DFT results

DFT-r2SCAN predicts that a copper-for-tungsten substitution in ditungsten nitride (I4_1/amd, no. 141) has a partial charge on copper from Bader analysis of 0.12 e, a Cu magnetic moment of 0.0 μB, a trace of the relaxation volume tensor of -0.1 Å³, a shortest Cu-N interatomic distance of 2.27 Å and a shortest Cu-W interatomic distance of 2.62 Å.